Calculated properties

Crystal & Space group & Theory & Remark & ΔE$_{mix}$ vs. P4/mmm TaTiN$_2$ and P4/mmm TaTiP$_2$ [meV/atom] \\
\hline
Ta2Ti2P3N & I4/mmm & PBE+rVV10L & doubtful: it includes the strain energy of another functional's geometry & 185.6 \\